r²SCAN predicts that the Mössbauer signal from 99Ru nuclei in Mo3Mn8Ru in P3m1 has a Ru isomer shift δ (vs. Ru metal) of -0.16 mm/s, a Ru quadrupole interaction eQV_zz of -0.11 mm/s, an electric field gradient Vzz at Ru of -1.40 ×10²¹ V/m² and an electric field gradient asymmetry η at the ruthenium nucleus of 0.15.

r²SCAN gives the Mössbauer signal from 99Ru nuclei in SrRuO3 in R-3c a Ru isomer shift δ (vs. Ru metal) of -0.33 mm/s, a Ru quadrupole interaction eQV_zz of -0.07 mm/s, an electric field gradient Vzz at Ru of -0.88 ×10²¹ V/m² and an electric field gradient asymmetry η at the ruthenium nucleus of 0.00.

r²SCAN gives the Mössbauer signal from 99Ru nuclei in MgTaRuRh in F-43m a Ru isomer shift δ (vs. Ru metal) of -0.22 mm/s and a Ru quadrupole interaction eQV_zz of 0.00 mm/s.

r²SCAN gives the 99Ru Mössbauer spectrum of La4CoRu in P21/c a Ru isomer shift δ (vs. Ru metal) of 0.36 mm/s, a Ru quadrupole interaction eQV_zz of -0.29 mm/s, an electric field gradient Vzz at Ru of -3.76 ×10²¹ V/m² and an electric field gradient asymmetry η at the ruthenium nucleus of 0.73.

r²SCAN gives the 99Ru Mössbauer spectrum of ScNiRuZn in Pmmm a Ru isomer shift δ (vs. Ru metal) of -0.33 mm/s, a Ru quadrupole interaction eQV_zz of 0.49 mm/s, an electric field gradient Vzz at Ru of 6.37 ×10²¹ V/m² and an electric field gradient asymmetry η at the ruthenium nucleus of 1.

r²SCAN predicts that the Mössbauer signal from 99Ru nuclei in Sc2RuAl in P4/mmm has a Ru isomer shift δ (vs. Ru metal) of -0.06 mm/s, a Ru quadrupole interaction eQV_zz of 0.31 mm/s, an electric field gradient Vzz at Ru of 4.06 ×10²¹ V/m² and an electric field gradient asymmetry η at the ruthenium nucleus of 0.00.

r²SCAN gives the Mössbauer signal from 99Ru nuclei in Mg3Ru2IrSn3 in P-62m a Ru isomer shift δ (vs. Ru metal) of -0.63 mm/s, a Ru quadrupole interaction eQV_zz of 0.39 mm/s, an electric field gradient Vzz at Ru of 4.97 ×10²¹ V/m² and an electric field gradient asymmetry η at the ruthenium nucleus of 0.00.

r2SCAN+rVV10 predicts that the Mössbauer signal from 99Ru nuclei in EuRuB in P4/nmm has a Ru isomer shift δ (vs. Ru metal) of -0.08 mm/s, a Ru quadrupole interaction eQV_zz of 1.32 mm/s, an electric field gradient Vzz at Ru of 17.1 ×10²¹ V/m² and an electric field gradient asymmetry η at the ruthenium nucleus of 0.00.

r²SCAN gives the Mössbauer signal from 99Ru nuclei in fcc RuH a Ru isomer shift δ (vs. Ru metal) of -0.52 mm/s and a Ru quadrupole interaction eQV_zz of 0.00 mm/s.

r²SCAN predicts that the Mössbauer signal from 99Ru nuclei in Y7Ru6Sn23 in P-3m1 has a Ru isomer shift δ (vs. Ru metal) of -0.52 mm/s, a Ru quadrupole interaction eQV_zz of 0.22 mm/s, an electric field gradient Vzz at Ru of 2.83 ×10²¹ V/m² and an electric field gradient asymmetry η at the ruthenium nucleus of 0.32.

r²SCAN gives the 99Ru Mössbauer spectrum of Y2Ru2Ga in Immm a Ru isomer shift δ (vs. Ru metal) of 0.07 mm/s, a Ru quadrupole interaction eQV_zz of -0.63 mm/s, an electric field gradient Vzz at Ru of -8.08 ×10²¹ V/m² and an electric field gradient asymmetry η at the ruthenium nucleus of 0.21.

r²SCAN predicts that the Mössbauer signal from 99Ru nuclei in Y5RuSn2 in Pnma has a Ru isomer shift δ (vs. Ru metal) of 0.33 mm/s, a Ru quadrupole interaction eQV_zz of -0.76 mm/s, an electric field gradient Vzz at Ru of -9.80 ×10²¹ V/m² and an electric field gradient asymmetry η at the ruthenium nucleus of 0.71.